Relaxed structures from a DFT study of these cases:
- a layer of atomic N on the Si-terminated NiSi2(111) surface; 5.9 N atoms/nm²
- subsurface interstitial N under the Si-terminated NiSi2(111) surface
- inward diffusion of N at the Si-terminated NiSi2(111) surface
- outward diffusion of N at the Si-terminated NiSi2(111) surface
- the transition state for diffusion of N into the Si-terminated NiSi2(111) surface

They can include metastable forms, forms that only their symmetry keeps from distorting, and reference structures, such as a clean host or a free molecule. Many lattices were held, and may come from another functional. Learned potentials proposed many of the starting structures, and made any amorphous part.

A slab (3 N, 16 Ni and 32 Si atoms), relaxed in rev-vdW-DF2 with the first 16 atoms held:
51
Lattice="7.6835 0 0 -3.8417 6.6541 0 0 0 24.5" pbc="T T F"
Si 0 2.218 5.5
Si 3.842 2.218 5.5
Si -1.921 5.545 5.5
Si 1.921 5.545 5.5
Ni 1.921 1.109 6.284
Ni 5.763 1.109 6.284
Ni 0 4.436 6.284
Ni 3.842 4.436 6.284
Si 0 0 7.068
Si 3.842 0 7.068
Si -1.921 3.327 7.068
Si 1.921 3.327 7.068
Si 1.921 1.109 8.637
Si 5.763 1.109 8.637
Si 0 4.436 8.637
Si 3.842 4.436 8.637
Ni 0.007 0.001 9.392
Ni 1.929 3.328 9.418
Ni -0.006 6.651 9.398
Ni 5.759 3.331 9.452
Si 0.009 2.213 10.24
Si 1.92 5.559 10.207
Si 3.838 2.196 10.259
Si -1.92 5.561 10.251
Si 0.009 0.027 11.773
Si 1.923 3.315 11.804
Si 5.765 3.317 11.84
Si -0.028 6.647 11.792
Ni 0.016 2.22 12.541
Ni 1.911 5.59 12.495
Ni 3.832 2.164 12.586
Ni -1.939 5.581 12.582
Si 3.822 4.419 13.28
Si -0.004 4.409 13.391
Si 5.841 1.151 13.481
Si 1.851 1.151 13.627
Si 1.946 5.552 14.801
Si -1.943 5.536 14.942
Si 3.941 2.09 14.967
Ni 3.828 4.317 15.486
Ni -0.012 4.535 15.627
Ni 5.974 1.021 15.837
Ni 2.172 0.877 16.022
Si 0.314 2.279 16.021
Si 5.719 3.278 16.425
Si 3.862 6.335 16.65
Si 0.308 6.614 16.813
N 1.554 2.463 17.223
Si 1.938 4.119 17.35
N 3.489 4.835 17.478
N 0.567 5.109 17.572

A slab (3 N, 16 Ni and 32 Si atoms), relaxed in rev-vdW-DF2 with the first 16 atoms held:
51
Lattice="7.6835 0 0 -3.8417 6.6541 0 0 0 24.5" pbc="T T F"
Si 0 2.218 5.5
Si 3.842 2.218 5.5
Si -1.921 5.545 5.5
Si 1.921 5.545 5.5
Ni 1.921 1.109 6.284
Ni 5.763 1.109 6.284
Ni 0 4.436 6.284
Ni 3.842 4.436 6.284
Si 0 0 7.068
Si 3.842 0 7.068
Si -1.921 3.327 7.068
Si 1.921 3.327 7.068
Si 1.921 1.109 8.637
Si 5.763 1.109 8.637
Si 0 4.436 8.637
Si 3.842 4.436 8.637
Ni -0.004 0.007 9.433
Ni 3.843 0.002 9.392
Ni 1.92 3.325 9.407
Ni 5.763 3.321 9.43
Si 3.832 2.208 10.236
Si 1.911 5.548 10.214
Si -1.921 5.553 10.204
Si 0.005 2.219 10.255
Si -0.001 0.018 11.829
Si 3.819 0.02 11.777
Si 1.912 3.322 11.783
Si 5.749 3.299 11.801
Ni -1.924 5.542 12.49
Ni 1.898 5.563 12.514
Ni 0.018 2.216 12.595
Ni 3.808 2.208 12.551
Si 3.839 4.408 13.298
Si 5.7 1.166 13.422
Si -0.041 4.447 13.381
Si 1.956 1.153 13.561
Si -1.998 5.571 14.819
Si 1.898 5.598 14.807
Si -0.045 2.234 14.969
Ni 3.691 4.376 15.551
Ni 5.78 1.14 15.676
Ni -0.096 4.533 15.713
Ni 1.658 1.001 15.889
Si 1.687 3.404 16.339
N 4.813 2.754 16.51
Si 3.648 6.382 16.75
Si -2.048 4.217 16.998
Si 0.589 6.253 17.011
Si 3.361 2.226 17.276
N 3.074 0.575 17.397
N 5.995 0.079 17.547

A slab (3 N, 16 Ni and 32 Si atoms), relaxed in rev-vdW-DF2 with the first 16 atoms held:
51
Lattice="7.6835 0 0 -3.8417 6.6541 0 0 0 24.5" pbc="T T F"
Si 0 2.218 5.5
Si 3.842 2.218 5.5
Si -1.921 5.545 5.5
Si 1.921 5.545 5.5
Ni 1.921 1.109 6.284
Ni 5.763 1.109 6.284
Ni 0 4.436 6.284
Ni 3.842 4.436 6.284
Si 0 0 7.068
Si 3.842 0 7.068
Si -1.921 3.327 7.068
Si 1.921 3.327 7.068
Si 1.921 1.109 8.637
Si 5.763 1.109 8.637
Si 0 4.436 8.637
Si 3.842 4.436 8.637
Ni 7.666 0.002 9.43
Ni -1.909 3.324 9.421
Ni 1.921 3.329 9.406
Ni -0.009 6.639 9.397
Si 3.849 2.215 10.231
Si -1.94 5.549 10.242
Si 1.896 5.537 10.246
Si 0.02 2.219 10.268
Si 3.794 0.044 11.764
Si 7.647 0.014 11.804
Si 1.971 3.33 11.783
Si -1.845 3.36 11.8
Ni 3.988 2.281 12.511
Ni 0.101 2.225 12.624
Ni -1.968 5.584 12.57
Ni 1.872 5.58 12.555
Si 5.797 1.141 13.447
Si 3.801 4.435 13.423
Si -0.059 4.505 13.384
Si 1.69 0.938 13.781
N 3.256 1.531 14.118
Si 1.83 5.537 14.878
Si -0.074 2.375 14.965
Si -2.198 5.494 15.051
Si 3.697 2.026 15.712
Ni -0.173 4.558 15.703
Ni 5.94 1.124 15.766
Ni 3.589 4.313 15.804
Ni 1.184 0.933 16.193
Si 5.659 3.384 16.508
Si 1.595 3.386 16.61
N 3.012 0.956 16.906
Si 0.329 6.353 16.956
Si 3.379 6.266 17.113
N 5.675 0.147 17.637

A slab (3 N, 16 Ni and 32 Si atoms), relaxed in rev-vdW-DF2 with the first 16 atoms held:
51
Lattice="7.6835 0 0 -3.8417 6.6541 0 0 0 24.5" pbc="T T F"
Si 0 2.218 5.5
Si 3.842 2.218 5.5
Si -1.921 5.545 5.5
Si 1.921 5.545 5.5
Ni 1.921 1.109 6.284
Ni 5.763 1.109 6.284
Ni 0 4.436 6.284
Ni 3.842 4.436 6.284
Si 0 0 7.068
Si 3.842 0 7.068
Si -1.921 3.327 7.068
Si 1.921 3.327 7.068
Si 1.921 1.109 8.637
Si 5.763 1.109 8.637
Si 0 4.436 8.637
Si 3.842 4.436 8.637
Ni 3.843 0 9.42
Ni 1.911 3.326 9.373
Ni -3.813 6.643 9.441
Ni -1.931 3.35 9.451
Si -0.003 2.218 10.214
Si 3.813 2.228 10.227
Si 1.93 5.533 10.205
Si -1.891 5.557 10.326
Si 1.86 3.326 11.731
Si 3.842 0.001 11.791
Si -1.94 3.364 11.831
Si -3.776 6.617 11.831
Ni -0.03 2.194 12.521
Ni 3.752 2.263 12.531
Ni 1.957 5.508 12.493
Ni -1.823 5.568 12.795
Si 5.686 1.086 13.212
Si 0.079 4.36 13.535
Si 3.889 4.442 13.465
Si 1.831 1.187 13.561
Si 2.02 5.377 14.847
Si -0.322 2.149 14.866
Si 3.706 2.25 14.913
Si -1.933 5.798 15.211
Ni 5.484 0.973 15.383
Ni 4 4.435 15.839
Ni 1.449 1.306 15.882
Ni 0.498 3.946 15.906
N -0.649 5.527 16.514
Si 3.324 6.638 16.669
Si 3.965 0.402 17.012
Si 2.439 3.125 17.005
Si -1.614 3.997 16.988
N 5.638 0.452 17.378
N 2.755 1.497 17.516

A slab (3 N, 16 Ni and 32 Si atoms), relaxed in rev-vdW-DF2 with the first 16 atoms held:
51
Lattice="7.6835 0 0 -3.8417 6.6541 0 0 0 24.5" pbc="T T F"
Si 0 2.218 5.5
Si 3.842 2.218 5.5
Si -1.921 5.545 5.5
Si 1.921 5.545 5.5
Ni 1.921 1.109 6.284
Ni 5.763 1.109 6.284
Ni 0 4.436 6.284
Ni 3.842 4.436 6.284
Si 0 0 7.068
Si 3.842 0 7.068
Si -1.921 3.327 7.068
Si 1.921 3.327 7.068
Si 1.921 1.109 8.637
Si 5.763 1.109 8.637
Si 0 4.436 8.637
Si 3.842 4.436 8.637
Ni -1.903 3.319 9.436
Ni 1.92 3.341 9.404
Ni -0.015 6.637 9.381
Ni 3.826 6.648 9.43
Si 3.842 2.225 10.2
Si 0.033 2.203 10.286
Si -1.95 5.533 10.254
Si 1.897 5.559 10.256
Si 3.767 0.063 11.702
Si 7.653 0.019 11.842
Si -1.799 3.289 11.849
Si 1.959 3.413 11.779
Ni 3.91 2.383 12.457
Ni 0.219 2.203 12.613
Ni -1.918 5.548 12.572
Ni 1.816 5.66 12.577
Si -0.039 4.431 13.388
Si 3.784 4.5 13.402
Si 1.881 0.925 13.735
Si 5.323 1.041 13.692
N 3.55 1.372 14.174
Si -0.018 2.311 14.898
Si 1.864 5.48 14.91
Si -2.151 5.488 15.045
Ni -0.129 4.524 15.717
Si 3.73 2.035 15.828
Ni 3.631 4.288 15.777
Ni 6.032 1.146 15.88
Ni 1.263 0.925 16.176
Si 5.708 3.397 16.496
Si 1.63 3.322 16.569
N 3.084 0.904 16.967
Si 0.399 6.298 17.001
Si 3.472 6.211 17.116
N 5.764 0.074 17.663

A slab (3 N, 16 Ni and 32 Si atoms), relaxed in rev-vdW-DF2 with the first 16 atoms held:
51
Lattice="7.6835 0 0 -3.8417 6.6541 0 0 0 24.5" pbc="T T F"
Si 0 2.218 5.5
Si 3.842 2.218 5.5
Si -1.921 5.545 5.5
Si 1.921 5.545 5.5
Ni 1.921 1.109 6.284
Ni 5.763 1.109 6.284
Ni 0 4.436 6.284
Ni 3.842 4.436 6.284
Si 0 0 7.068
Si 3.842 0 7.068
Si -1.921 3.327 7.068
Si 1.921 3.327 7.068
Si 1.921 1.109 8.637
Si 5.763 1.109 8.637
Si 0 4.436 8.637
Si 3.842 4.436 8.637
Ni 0.008 0.033 9.432
Ni 1.9 3.318 9.362
Ni 0.03 6.605 9.378
Ni 5.731 3.352 9.508
Si 3.796 2.157 10.225
Si 2.009 5.494 10.23
Si -0.003 2.238 10.284
Si -1.915 5.661 10.296
Si 0.308 6.566 11.708
Si 1.886 3.24 11.76
Si -1.712 3.668 11.804
Si 0.02 0.102 11.882
Ni 3.488 1.815 12.5
Ni 2.111 5.368 12.534
Ni -0.082 2.31 12.641
Ni -1.724 5.92 12.64
N 4.732 3.251 13.013
Si 0.088 4.593 13.415
Si 5.539 1.672 13.532
Si 3.992 4.721 13.629
Si 1.741 1.324 13.793
Si 1.932 5.789 14.835
Si -0.083 2.528 15.065
Si -2.007 5.802 15.092
Ni 5.746 1.384 15.681
Ni -0.032 4.802 15.727
Ni 3.717 4.612 15.896
Ni 1.528 1.289 16.096
Si 3.705 2.329 16.058
Si -1.893 3.681 16.612
Si 1.688 3.688 16.649
Si 7.361 0.054 16.859
Si 0.477 6.6 17.042
N 3.13 1.182 17.243
N 5.865 0.458 17.589

A slab (3 N, 16 Ni and 32 Si atoms), relaxed in rev-vdW-DF2 with the first 16 atoms held:
51
Lattice="7.6835 0 0 -3.8417 6.6541 0 0 0 24.5" pbc="T T F"
Si 0 2.218 5.5
Si 3.842 2.218 5.5
Si -1.921 5.545 5.5
Si 1.921 5.545 5.5
Ni 1.921 1.109 6.284
Ni 5.763 1.109 6.284
Ni 0 4.436 6.284
Ni 3.842 4.436 6.284
Si 0 0 7.068
Si 3.842 0 7.068
Si -1.921 3.327 7.068
Si 1.921 3.327 7.068
Si 1.921 1.109 8.637
Si 5.763 1.109 8.637
Si 0 4.436 8.637
Si 3.842 4.436 8.637
Ni 7.676 0.001 9.431
Ni -1.89 3.338 9.401
Ni 1.913 3.321 9.379
Ni -0.012 6.644 9.455
Si 3.859 2.238 10.176
Si 1.929 5.508 10.222
Si 0.031 2.201 10.276
Si -1.944 5.537 10.283
Si -1.835 3.265 11.757
Si 1.947 3.304 11.78
Si -0.014 6.563 11.818
Si 3.806 6.598 11.833
Ni 3.961 2.312 12.426
Ni 1.864 5.525 12.53
Ni 0.078 2.159 12.633
Ni -2.044 5.37 12.603
N 3.119 0.731 13.178
Si 5.735 1.133 13.39
Si -0.048 4.385 13.409
Si 3.729 4.314 13.498
Si 1.56 0.884 13.829
Si 1.833 5.53 14.852
Si -0.142 2.311 15.05
Si -2.16 5.401 15.071
Ni 5.722 1.11 15.622
Ni -0.109 4.541 15.733
Ni 3.597 4.296 15.818
Ni 1.456 1.008 16.082
Si 3.662 2.024 16.058
Si 1.604 3.372 16.624
Si 5.707 3.392 16.628
Si 3.456 6.405 16.838
Si 0.427 6.328 17.029
N 3.066 0.892 17.237
N 5.817 0.173 17.583

A slab (3 N, 16 Ni and 32 Si atoms), relaxed in rev-vdW-DF2 with the first 16 atoms held:
51
Lattice="7.6835 0 0 -3.8417 6.6541 0 0 0 24.5" pbc="T T F"
Si 0 2.218 5.5
Si 3.842 2.218 5.5
Si -1.921 5.545 5.5
Si 1.921 5.545 5.5
Ni 1.921 1.109 6.284
Ni 5.763 1.109 6.284
Ni 0 4.436 6.284
Ni 3.842 4.436 6.284
Si 0 0 7.068
Si 3.842 0 7.068
Si -1.921 3.327 7.068
Si 1.921 3.327 7.068
Si 1.921 1.109 8.637
Si 5.763 1.109 8.637
Si 0 4.436 8.637
Si 3.842 4.436 8.637
Ni 1.914 3.326 9.38
Ni 5.761 3.323 9.413
Ni 0.003 6.648 9.391
Ni -0.002 0.006 9.485
Si 3.824 2.209 10.225
Si 1.882 5.508 10.223
Si -0.005 2.255 10.28
Si -1.899 5.52 10.263
Si 1.917 3.334 11.783
Si 5.712 3.297 11.801
Si 0.021 6.627 11.786
Si 3.748 6.586 11.785
Ni 3.791 2.182 12.513
Ni -0.056 2.346 12.636
Ni -1.848 5.432 12.609
Ni 1.943 5.535 12.555
N 0.938 0.581 12.95
Si 5.673 1.172 13.399
Si 3.88 4.307 13.463
Si 0.07 4.48 13.519
Si 2.27 1.17 13.836
Si 2.091 5.627 14.873
Si 0.138 2.412 15.097
Si -1.767 5.548 15.079
Ni 5.955 1.231 15.595
Ni 3.943 4.477 15.783
Ni 0.213 4.646 15.879
Ni 1.841 1.15 16.026
Si 3.98 2.2 16.164
Si -1.663 3.527 16.623
Si 1.947 3.506 16.648
Si 3.782 6.61 16.74
Si 0.759 6.477 17.105
N 3.395 1.041 17.322
N 6.175 0.339 17.569

A slab (3 N, 16 Ni and 32 Si atoms), relaxed in rev-vdW-DF2 with the first 16 atoms held:
51
Lattice="7.6835 0 0 -3.8417 6.6541 0 0 0 24.5" pbc="T T F"
Si 0 2.218 5.5
Si 3.842 2.218 5.5
Si -1.921 5.545 5.5
Si 1.921 5.545 5.5
Ni 1.921 1.109 6.284
Ni 5.763 1.109 6.284
Ni 0 4.436 6.284
Ni 3.842 4.436 6.284
Si 0 0 7.068
Si 3.842 0 7.068
Si -1.921 3.327 7.068
Si 1.921 3.327 7.068
Si 1.921 1.109 8.637
Si 5.763 1.109 8.637
Si 0 4.436 8.637
Si 3.842 4.436 8.637
Ni 0.007 0.02 9.377
Ni -1.921 3.334 9.426
Ni 1.934 3.313 9.398
Ni -0.006 6.651 9.393
Si 1.951 5.561 10.194
Si -0.009 2.191 10.285
Si 3.853 2.189 10.253
Si -1.973 5.585 10.263
Si 1.944 3.237 11.748
Si 5.704 3.322 11.776
Si -0.081 6.602 11.765
Si 7.522 0.098 12.298
Ni 1.823 5.375 12.43
Ni 3.827 2.1 12.601
Ni -0.034 2.4 12.611
Ni -2.1 5.535 12.575
Si 3.84 4.229 13.414
Si -0.121 4.59 13.373
Si 1.896 1.164 13.558
N 6.356 0.073 13.761
Si 5.659 1.677 13.937
Si 2.088 5.371 14.797
Si 0.183 2.568 14.939
Si -1.942 5.647 14.947
Ni 0.128 4.767 15.672
Ni 3.876 4.455 15.78
Ni 1.629 1.134 15.95
Si 4.051 2.25 15.964
Ni 6.272 1.659 16.193
Si 1.852 3.469 16.651
Si -1.717 3.848 16.691
Si 0.671 6.451 16.947
N 3.351 1.059 16.981
Si 3.805 6.425 16.955
N 6.077 0.225 17.502

A slab (3 N, 16 Ni and 32 Si atoms), relaxed in rev-vdW-DF2 with the first 16 atoms held:
51
Lattice="7.6835 0 0 -3.8417 6.6541 0 0 0 24.5" pbc="T T F"
Si 0 2.218 5.5
Si 3.842 2.218 5.5
Si -1.921 5.545 5.5
Si 1.921 5.545 5.5
Ni 1.921 1.109 6.284
Ni 5.763 1.109 6.284
Ni 0 4.436 6.284
Ni 3.842 4.436 6.284
Si 0 0 7.068
Si 3.842 0 7.068
Si -1.921 3.327 7.068
Si 1.921 3.327 7.068
Si 1.921 1.109 8.637
Si 5.763 1.109 8.637
Si 0 4.436 8.637
Si 3.842 4.436 8.637
Ni 3.836 0.006 9.402
Ni 1.911 3.325 9.383
Ni -3.819 6.649 9.437
Ni -1.915 3.336 9.46
Si 3.82 2.224 10.225
Si 1.918 5.54 10.19
Si 0.007 2.214 10.253
Si -1.897 5.55 10.296
Si 1.873 3.313 11.743
Si 3.827 0.001 11.773
Si 5.748 3.325 11.846
Si -3.803 6.63 11.816
Ni 3.753 2.229 12.539
Ni 1.916 5.525 12.471
Ni -0.001 2.186 12.604
Ni -1.858 5.535 12.707
Si 5.705 1.099 13.276
Si 3.814 4.461 13.388
Si 0.054 4.359 13.501
Si 1.855 1.079 13.566
Si 1.891 5.54 14.823
Si 3.675 2.285 14.89
Si -0.074 2.113 15.018
Si -1.829 5.443 15.113
Ni 5.554 1.183 15.481
Ni 3.797 4.484 15.729
Ni 0.152 4.213 15.838
Ni 1.623 0.955 15.943
Si 5.695 3.323 16.432
N -0.778 5.96 16.425
Si 2.133 3.191 16.828
Si 3.241 6.583 16.759
Si 3.926 0.629 17.079
N 5.592 0.484 17.478
N 2.694 1.736 17.576

A slab (3 N, 16 Ni and 32 Si atoms), relaxed in rev-vdW-DF2 with the first 16 atoms held:
51
Lattice="7.6835 0 0 -3.8417 6.6541 0 0 0 24.5" pbc="T T F"
Si 0 2.218 5.5
Si 3.842 2.218 5.5
Si -1.921 5.545 5.5
Si 1.921 5.545 5.5
Ni 1.921 1.109 6.284
Ni 5.763 1.109 6.284
Ni 0 4.436 6.284
Ni 3.842 4.436 6.284
Si 0 0 7.068
Si 3.842 0 7.068
Si -1.921 3.327 7.068
Si 1.921 3.327 7.068
Si 1.921 1.109 8.637
Si 5.763 1.109 8.637
Si 0 4.436 8.637
Si 3.842 4.436 8.637
Ni -0.007 0.017 9.445
Ni 3.84 0.009 9.395
Ni -1.909 3.308 9.404
Ni 1.922 3.329 9.428
Si 3.844 2.226 10.228
Si -1.922 5.534 10.178
Si 1.907 5.556 10.227
Si 0.012 2.229 10.281
Si 3.803 0.038 11.755
Si 7.661 0.011 11.837
Si -1.906 3.309 11.778
Si 1.917 3.351 11.824
Ni 3.848 2.252 12.545
Ni -1.939 5.505 12.457
Ni 1.861 5.586 12.54
Ni 0.03 2.225 12.659
Si 1.99 1.097 13.344
Si 5.723 1.174 13.369
Si 3.796 4.44 13.389
Si -0.031 4.506 13.433
Si -2.031 5.627 14.783
Si 1.854 5.786 14.878
Si -0.195 2.476 15.026
Ni 2.668 0.866 15.496
Ni 5.543 1.465 15.602
Ni 3.773 4.74 15.649
N 1.348 2.191 15.794
Ni -0.096 4.867 15.799
Si -1.953 3.72 16.477
Si 1.841 3.7 16.499
N 3.949 1.377 16.901
Si 3.261 6.523 17.125
Si 0.608 6.428 17.228
Si 3.819 2.962 17.724
N 1.989 6.186 18.176

A slab (3 N, 16 Ni and 32 Si atoms), relaxed in rev-vdW-DF2 with the first 16 atoms held:
51
Lattice="7.6835 0 0 -3.8417 6.6541 0 0 0 24.5" pbc="T T F"
Si 0 2.218 5.5
Si 3.842 2.218 5.5
Si -1.921 5.545 5.5
Si 1.921 5.545 5.5
Ni 1.921 1.109 6.284
Ni 5.763 1.109 6.284
Ni 0 4.436 6.284
Ni 3.842 4.436 6.284
Si 0 0 7.068
Si 3.842 0 7.068
Si -1.921 3.327 7.068
Si 1.921 3.327 7.068
Si 1.921 1.109 8.637
Si 5.763 1.109 8.637
Si 0 4.436 8.637
Si 3.842 4.436 8.637
Ni 0.007 0.017 9.445
Ni 3.838 0.002 9.409
Ni -1.913 3.329 9.396
Ni 1.911 3.317 9.427
Si 3.849 2.223 10.209
Si -1.921 5.54 10.222
Si 1.924 5.544 10.21
Si -0.015 2.23 10.282
Si 7.674 0.013 11.835
Si 1.912 3.289 11.805
Si 5.733 3.335 11.759
Si -0.006 6.631 11.759
Ni 3.85 2.168 12.504
Ni -1.926 5.536 12.54
Ni 1.934 5.475 12.503
Ni -0.078 2.24 12.661
Si 1.921 1.161 13.291
Si 0.006 4.505 13.413
Si 5.668 1.071 13.465
Si 3.935 4.323 13.473
Si 2.001 5.621 14.791
Si -0.744 2.624 14.941
Si -1.788 5.912 14.926
Ni 4.597 2.552 14.988
Ni 2.19 1.476 15.471
Ni 3.963 4.951 15.684
Ni 0.078 4.865 15.754
N 0.322 1.714 16.141
N 3.717 1.474 16.598
Si 7.309 0.159 16.686
Si -1.899 4.009 16.654
Si 1.114 3.213 16.798
Si 4.639 0.054 16.85
Si 3.475 3.117 17.088
N 6.031 0.355 17.738

A slab (3 N, 16 Ni and 32 Si atoms), relaxed in rev-vdW-DF2 with the first 16 atoms held:
51
Lattice="7.6835 0 0 -3.8417 6.6541 0 0 0 24.5" pbc="T T F"
Si 0 2.218 5.5
Si 3.842 2.218 5.5
Si -1.921 5.545 5.5
Si 1.921 5.545 5.5
Ni 1.921 1.109 6.284
Ni 5.763 1.109 6.284
Ni 0 4.436 6.284
Ni 3.842 4.436 6.284
Si 0 0 7.068
Si 3.842 0 7.068
Si -1.921 3.327 7.068
Si 1.921 3.327 7.068
Si 1.921 1.109 8.637
Si 5.763 1.109 8.637
Si 0 4.436 8.637
Si 3.842 4.436 8.637
Ni 0.009 0.01 9.447
Ni 3.841 0.011 9.387
Ni 1.916 3.327 9.403
Ni 5.768 3.311 9.429
Si 3.827 2.218 10.236
Si -1.908 5.538 10.212
Si 1.916 5.553 10.201
Si 0.011 2.219 10.278
Si 3.826 0.019 11.748
Si 1.908 3.327 11.786
Si 5.738 3.29 11.81
Si -3.806 6.647 11.85
Ni -1.877 5.498 12.505
Ni 1.903 5.56 12.484
Ni 0.006 2.206 12.643
Ni 3.776 2.212 12.552
Si 5.645 1.149 13.379
Si 0.03 4.445 13.388
Si 3.855 4.405 13.386
Si 1.969 1.053 13.513
Si 1.904 5.68 14.789
Si -0.069 2.196 14.93
Si -1.759 5.548 14.851
Ni 5.747 1.238 15.648
Ni 3.906 4.85 15.63
Ni 0.056 4.534 15.817
N 1.23 2.76 15.912
Ni 1.575 0.79 15.956
Si -2 3.503 16.37
Si 2.223 3.851 16.73
Si 0.528 6.336 17.015
Si 3.547 6.632 16.971
N 3.219 0.946 17.088
N 5.859 0.345 17.61
Si 3.881 2.404 17.773

A slab (3 N, 16 Ni and 32 Si atoms), relaxed in rev-vdW-DF2 with the first 16 atoms held:
51
Lattice="7.6835 0 0 -3.8417 6.6541 0 0 0 24.5" pbc="T T F"
Si 0 2.218 5.5
Si 3.842 2.218 5.5
Si -1.921 5.545 5.5
Si 1.921 5.545 5.5
Ni 1.921 1.109 6.284
Ni 5.763 1.109 6.284
Ni 0 4.436 6.284
Ni 3.842 4.436 6.284
Si 0 0 7.068
Si 3.842 0 7.068
Si -1.921 3.327 7.068
Si 1.921 3.327 7.068
Si 1.921 1.109 8.637
Si 5.763 1.109 8.637
Si 0 4.436 8.637
Si 3.842 4.436 8.637
Ni 3.848 0 9.406
Ni 1.915 3.325 9.4
Ni 5.758 3.33 9.388
Ni 0.004 0.001 9.454
Si -0.012 2.229 10.227
Si 3.838 2.226 10.207
Si -1.911 5.542 10.234
Si 1.92 5.539 10.243
Si 3.854 0.024 11.787
Si 1.908 3.324 11.79
Si 5.736 3.341 11.768
Si 0.006 0.002 11.868
Ni -0.048 2.244 12.531
Ni 3.832 2.245 12.491
Ni -1.886 5.542 12.547
Ni 1.915 5.525 12.566
Si 5.67 1.132 13.4
Si 1.953 1.172 13.381
Si 0.014 4.429 13.465
Si 3.883 4.382 13.471
Si -0.086 2.204 14.856
Si 1.957 5.53 14.921
Si -1.805 5.598 14.91
Ni 1.787 1.117 15.6
Ni 5.667 1.214 15.649
Ni 3.948 4.749 15.759
Ni 0.023 4.429 15.853
Si -1.941 3.44 16.307
N 3.631 1.143 16.387
Si 3.26 2.805 16.564
Si 0.519 6.335 16.944
Si 3.494 6.586 17.068
Si 1.011 2.761 17.238
N 0.839 1.077 17.498
N 5.788 0.266 17.679

A slab (3 N, 16 Ni and 32 Si atoms), relaxed in rev-vdW-DF2 with the first 16 atoms held:
51
Lattice="7.6835 0 0 -3.8417 6.6541 0 0 0 24.5" pbc="T T F"
Si 0 2.218 5.5
Si 3.842 2.218 5.5
Si -1.921 5.545 5.5
Si 1.921 5.545 5.5
Ni 1.921 1.109 6.284
Ni 5.763 1.109 6.284
Ni 0 4.436 6.284
Ni 3.842 4.436 6.284
Si 0 0 7.068
Si 3.842 0 7.068
Si -1.921 3.327 7.068
Si 1.921 3.327 7.068
Si 1.921 1.109 8.637
Si 5.763 1.109 8.637
Si 0 4.436 8.637
Si 3.842 4.436 8.637
Ni 3.855 0.017 9.416
Ni 7.667 0.019 9.411
Ni -1.904 3.325 9.408
Ni 1.907 3.309 9.43
Si 1.916 5.524 10.239
Si -1.926 5.557 10.172
Si -0.015 2.221 10.304
Si 3.845 2.236 10.279
Si 1.899 3.269 11.83
Si 5.731 3.308 11.783
Si 0.021 6.648 11.783
Si 3.828 6.642 11.756
Ni -1.904 5.554 12.431
Ni 3.851 2.172 12.612
Ni 1.936 5.456 12.56
Ni -0.067 2.13 12.676
Si -0.11 4.383 13.341
Si 1.959 1.112 13.38
Si 5.657 0.982 13.459
Si 3.871 4.929 13.685
N 4.139 3.322 14.246
Si 1.595 5.421 14.89
Si -2.11 5.971 15.002
Si -0.249 2.045 15.061
Si 5.275 3.236 15.624
Ni -0.446 4.492 15.649
Ni 5.435 0.918 15.735
Ni 3.102 4.057 15.968
Ni 1.116 0.928 16.51
Si 3.389 1.913 16.601
Si 1.14 3.253 16.734
Si 3.19 6.149 16.972
Si 0.139 6.115 17.172
N 5.542 0 17.649
N 2.782 0.654 17.592

A slab (3 N, 16 Ni and 32 Si atoms), relaxed in rev-vdW-DF2 with the first 16 atoms held:
51
Lattice="7.6835 0 0 -3.8417 6.6541 0 0 0 24.5" pbc="T T F"
Si 0 2.218 5.5
Si 3.842 2.218 5.5
Si -1.921 5.545 5.5
Si 1.921 5.545 5.5
Ni 1.921 1.109 6.284
Ni 5.763 1.109 6.284
Ni 0 4.436 6.284
Ni 3.842 4.436 6.284
Si 0 0 7.068
Si 3.842 0 7.068
Si -1.921 3.327 7.068
Si 1.921 3.327 7.068
Si 1.921 1.109 8.637
Si 5.763 1.109 8.637
Si 0 4.436 8.637
Si 3.842 4.436 8.637
Ni 7.674 0.008 9.449
Ni 1.905 3.324 9.396
Ni 5.76 3.33 9.436
Ni 0.029 6.645 9.385
Si 3.82 2.204 10.194
Si -1.906 5.569 10.193
Si -0.008 2.219 10.263
Si 1.933 5.527 10.265
Si 1.868 3.294 11.775
Si 5.722 3.328 11.804
Si 0.047 6.64 11.752
Si 0.012 0.032 11.87
Ni 3.766 2.169 12.476
Ni -1.866 5.607 12.47
Ni -0.054 2.25 12.63
Ni 1.969 5.487 12.621
Si 3.898 4.334 13.224
Si 5.648 1.128 13.395
Si -0.032 4.476 13.429
Si 1.897 1.2 13.551
N 4.646 4.439 14.817
Si 1.802 5.564 14.946
Si -1.85 5.796 14.9
Si -0.129 2.269 14.992
Ni 5.589 1.206 15.624
Ni -0.145 4.609 15.794
Ni 1.426 1.04 16.079
Si 5.539 3.478 16.071
Ni 3.312 4.324 16.229
Si 3.522 2.09 16.365
Si 1.393 3.338 16.772
Si 3.389 6.509 16.865
Si 0.383 6.371 17.128
N 2.966 0.859 17.422
N 5.758 0.376 17.575

A slab (3 N, 16 Ni and 32 Si atoms), relaxed in rev-vdW-DF2 with the first 16 atoms held:
51
Lattice="7.6835 0 0 -3.8417 6.6541 0 0 0 24.5" pbc="T T F"
Si 0 2.218 5.5
Si 3.842 2.218 5.5
Si -1.921 5.545 5.5
Si 1.921 5.545 5.5
Ni 1.921 1.109 6.284
Ni 5.763 1.109 6.284
Ni 0 4.436 6.284
Ni 3.842 4.436 6.284
Si 0 0 7.068
Si 3.842 0 7.068
Si -1.921 3.327 7.068
Si 1.921 3.327 7.068
Si 1.921 1.109 8.637
Si 5.763 1.109 8.637
Si 0 4.436 8.637
Si 3.842 4.436 8.637
Ni 3.846 0.006 9.427
Ni 7.671 0.011 9.428
Ni -1.917 3.339 9.395
Ni 1.925 3.303 9.418
Si -0.017 2.237 10.24
Si 1.917 5.516 10.229
Si -1.93 5.567 10.226
Si 3.859 2.217 10.266
Si 5.721 3.375 11.748
Si 7.635 0.049 11.795
Si 1.937 3.235 11.796
Si 0.018 6.622 11.81
Ni 1.933 5.396 12.538
Ni -1.963 5.613 12.544
Ni 3.899 2.122 12.593
Ni -0.082 2.25 12.563
Si 5.777 1.027 13.435
Si 1.906 1.202 13.444
Si -0.133 4.442 13.376
Si 3.902 4.611 13.484
N 4.264 3.134 14.31
Si 1.68 5.552 14.805
Si -0.021 2.34 14.962
Si -2.078 5.863 15.027
Ni 6.085 0.874 15.723
Ni 1.86 1.41 15.715
Ni -0.304 4.571 15.684
Si 5.243 3.058 15.766
Ni 3.603 4.937 15.807
Si 1.622 3.663 16.469
Si 0.256 6.37 16.94
N 2.916 0.916 17.215
Si 3.439 2.547 17.488
N 5.594 0.184 17.641
Si 3.33 6.262 17.623
